{"formula": "adsorbed HCl on the mixed Ru/Si-terminated (110) surface of CsCl-type RuSi with a precoverage of 6.2 P atoms per nm²", "case": "supercell area of 0.97 nm²", "xc": "rev-vdW-DF2", "length of the Cl–H bond in the adsorbed state [Å]": 1.31}